First-principles data

evGW0@r²SCAN run on Ag₃AsS₄ (Pmn2₁), Nb_{Ag} defect (site 2 of 2), 1/12 substitution (remark: doubtful) finished: computed widest gap near the Fermi level = 0.728 eV
r²SCAN-L run on Ti₆GaSi (P6̄m2), v_{Ti}⁰ defect (site 2 of 2), 24-atom host supercell finished: density of states within about 0.4 eV of the Fermi level = 1.064 states/eV per atom
hybrid DFT (HSE06) run on ScPdGa₄ (P2₁/m), Cd_{Ga} defect (10-fold site), 1/16 substitution finished: density of states within about 0.4 eV of the Fermi level = 0.248 states/eV per atom
revTPSS run on ordered MgSe₀.₅Te₀.₅ (112̄0) surface (R3m), 6.6 Å thick layer finished: ionization energy = 5.8 eV
PET-OMat-S (machine-learned potential) run on La₂Pt₈NiPd (P6̄m2) finished: volume = 19 Å³ per atom
DFT-PBEsol run on Sc₈C₂O (C2/m) finished: computed band gap = 0.0 eV
hybrid DFT (HSE06) run on IrRhZnSn (110) surface (F4̄3m), 8.8 Å thick layer finished: work function = 4.8 eV
DFT-PBEsol run on ScTiGe₄ (010) surface (Amm2), 9.3 Å thick layer finished: density of states within about 0.2 eV of the Fermi level = 0.663 states/eV per atom
GAM run on Ga₆Ge₅ (R3̄c), Gaᵢ⁰ defect, 44-atom cell, Ga-rich growth conditions (remark: doubtful: it includes the strain energy of another functional's geometry) finished: formation energy = 2.0 eV
MACE-MPA-0 (machine-learned potential) run on Fe₂PtNi (R3̄m) finished: formation energy = 0.0 eV per atom
rSCAN run on Ir₂Rh (101) surface (I4/mmm), 10.5 Å thick layer finished: work function = 5.1 eV
hybrid DFT (HSE06) run on ordered Cd₀.₅Zn₀.₅S (Pmn2₁) finished: computed band gap = 2.6 eV
PBEsol+D3 run on ordered InP₀.₄As₀.₄Sb₀.₂ (010) surface (Cm), 6.5 Å thick layer (remark: doubtful: it includes the strain energy of another functional's geometry) finished: surface energy = 0.8 J/m²
DFT (r2SCAN) run on Au₅In (P2/m), In_{Au}⁰ defect (site 2 of 3), 36-atom host supercell finished: mean outward shift of the defect site's first shell of neighbours = 0.015 Å, largest shift of a host atom = 0.138 Å
SCAN run on Li2ZrO3 (Cmmm), (100) surface, 10.5 Å film (remark: doubtful: it includes the strain energy of another functional's geometry) finished: surface energy = 1.1 J/m²
PBEsol+D3 run on monazite LaPO₄, Cl_{O} defect (site 2 of 4), 1/16 substitution finished: computed gap between filled and empty levels = 0.776 eV
hybrid DFT (HSE06) run on Pd6Cu5Ge, (010) film, about 13 Å thick (on the ordered crystal's own axes), with Ag for the outermost Cu finished: work function = 4.5 eV
DFT (r2SCAN) run on Ca2NiCu (R3m), (11-20) surface, 4.0 Å film finished: surface energy = 0.9 J/m²
DFT (r2SCAN) run on OsSi₂ (Cmce), Co_{Os} defect (site 1 of 2), 1/16 substitution finished: lattice constant a = 10.18 Å, lattice constant b = 8.086 Å, lattice constant c = 8.202 Å, mean distance from the doped site to its 8 nearest neighbours = 2.401 Å, change in volume per atom = -0.445 %
DFT-PBEsol run on Zr2Ti3NbN6 (Pmm2), neutral Zr vacancy (site 2 of 2), 48-atom cell, from the pure elements finished: formation energy = 3.8 eV
DFT (r2SCAN) run on Pt2AgZn2 (P4/mbm), (100) surface, 7.3 Å film finished: surface energy = 1.6 J/m²
HSEsol run on MgNi₂In (101̄0) surface (P6₃/mmc), 11.1 Å thick layer finished: density of states within about 0.2 eV of the Fermi level = 0.479 states/eV per atom
PBEsol+DMFT run on GdYCuO₄ (Cmcm) finished: largest lasting moment of a d shell in the paramagnet = 0.213 μB, largest instantaneous moment of a d shell = 0.791 μB, mass enhancement of the quasiparticles = 1.964
DFT (r2SCAN) run on CaMgSn₂P₄O₁₆ (C2/m) finished: density = 3.906 g/cm³, mean distance to the nearest neighbour = 1.618 Å, lattice constant a = 15.75 Å, lattice constant b = 5.291 Å, lattice constant c = 7.997 Å, β of the conventional cell = 119.6 °